Pca2₁ HfO2, (111) film at 0% biaxial strain / r2SCAN+rVV10 / mean Born dynamical charge of Hf: 5.20 e / mean Born dynamical charge of O: -2.60 e